Simulation summary

Calculations on the elementary step SiH3Cl* → SiH2Cl* + H* on NbSi2(10-12) (Si termination) with N(CH3)2 pre-adsorbed at 3.9 per nm² (1.53 nm² surface supercell) with optB88-vdW//rev-vdW-DF2 (remark: the same calculation in rev-vdW-DF2 missed its lab check on clean surfaces' barriers; the layer rearranges into a higher form than its reference, and a lower one may exist) yield a reverse activation barrier from the separately adsorbed products of 0.87 eV.

Calculations on the surface reaction HCOOH(ads) → HCO(ads) + OH(ads) on CH2CHCH2-covered Ir(111) (2.9 CH2CHCH2 per nm²) (1.03 nm² surface supercell) with harmonic transition-state theory on rev-vdW-DF2 (remark: this method missed its lab check on clean surfaces' barriers) yield a log10 of the forward rate constant in s⁻¹ at 200 °C of 8.2, a log10 of the forward rate constant in s⁻¹ at 300 °C of 8.8, a log10 of the forward rate constant in s⁻¹ at 400 °C of 9.2 and a log10 kb (s⁻¹ per site, unit coverages) at 300 °C of 9.0.

Calculations on the reaction 1/2 Cl2(g) → Cl(surface) on In0.5Ga0.5As(110) slab, initially bare, with Cl surface coverage of 5.5 atoms per square nanometre (surface unit cell of 1.46 nm²) with r²SCAN+rVV10 (remark: this method missed its lab check on metals; a rebuilt layer, which a real surface needn't reach; the alloy is an ordered stand-in) yield a mean energy change of the reaction on going from zero to this coverage of -1.96 eV and a ΔEr averaged over the coverage interval starting at 4.1 nm⁻² and ending at this coverage of -2.10 eV.

Calculations on the band of the O-H stretch of OH bonded to Ga (mixed with the O-H stretch of OH bonded to In and Zr; one mode per cell) at the reacting site after the step O-ZrCl3* + H2O → O-ZrCl2(OH)* + HCl (earlier: ZrCl4 binds at O-H and loses Cl as HCl) on amorphous InGaZnO4 with 6.9 OH/nm² (1.2 nm² supercell) with rev-vdW-DF2 (remark: one small patch, and a learned potential made the glass; other bonds also changed, which the equation doesn't show; the product may have lower forms) yield an average bond length for the stretching mode of 0.972 Å.

Calculations on a boron-on-beryllium substitution complexed with a boron-on-beryllium substitution (B(Be)–B(Be)) in wurtzite BeO [P6_3mc] (lowest formation energy configuration for each q) with HSE06 hybrid DFT (remark: not checked against measurements) yield a change in defect formation energy at -1.5% volumetric strain under hydrostatic deformation, charge state -1, Fermi level at the VBM of 174 meV, a change in defect formation energy at +1.5% volumetric strain under hydrostatic deformation, charge state -1, Fermi level at the VBM of -174 meV, a change in defect formation energy at -2% biaxial strain in the (001) plane for charge state -1, with the Fermi level at the VBM of 469 meV, a change in defect formation energy at +2% biaxial strain in the (001) plane for charge state -1, with the Fermi level at the VBM of -634 meV, a change in defect formation energy at -1% strain under uniaxial stress along [100] for charge state -1, most favorable orientation, Fermi level at the VBM of 13 meV and a change in defect formation energy at +1% strain under uniaxial stress along [100] for charge state -1, most favorable orientation, Fermi level at the VBM of -164 meV.

Calculations on Si on Cu's site in amorphous Cu50Zr50 (mean over sites) with RPBE on r²SCAN geometries (remark: not checked against measurements; a learned potential made the glass; only 1 site gave a value; sites were chosen for an easy hop of the host's atom) yield an Eb(solute–V_Cu), neighbouring pair, positive for attraction of -0.13 eV and a migration barrier into a neighboring Cu vacancy of 0.12 eV.

Calculations on Cl bound to the Ti vacancy in tetragonal Ti2CN [I4_1/amd] (Cl next to 5 Ti and 4 C and 5 N, host C displaced off the lattice sites, including the vacancy's formation, Cl taken from HCl with release of H2, removed Ti referred to the pure element) with r2SCAN meta-GGA (remark: not checked against measurements) yield a solution energy without ZPE correction of 7.57 eV and a heat of solution with zero-point correction of 7.58 eV.

With HISS, we obtain for Sr on La's site in hexagonal La2O3 [P-3m1] (net spin 2 μB at charge +1 and 1 μB at charge 0) (remark: the same atoms are lower as another defect; such values missed their lab check) a reorganization energy in charge state +1, from the optimized geometry of charge state 0 of 1.11 eV, a SHR in charge state +1, from the geometry of charge state 0 of 42, an effective phonon energy at charge +1, +1/0 configuration coordinate of 21 meV, a reorganization energy in charge state 0, from the optimized geometry of charge state +1 of 1.18 eV, a SHR in charge state 0, from the geometry of charge state +1 of 43 and an effective phonon energy at charge 0, +1/0 configuration coordinate of 23 meV.